First-principles data

[ωB97X-D3(BJ)] reactant complex of the gas-phase oxidative addition Ru(cymene) + CH3OH → RuH(cymene)(CH3O), triplet; cymene: p-cymene: r(O–H) of the scissile bond = 0.96 angstrom, MBO of the O–H bond that breaks in the reaction = 0.96, Ru-O bond distance (bond that forms during the reaction) = 2.26 angstrom, MBO of the Ru–O bond that forms in the reaction = 0.19, Ru-H bond distance (bond that forms during the reaction) = 2.77 angstrom, MBO of the Ru–H bond that forms in the reaction = 0.00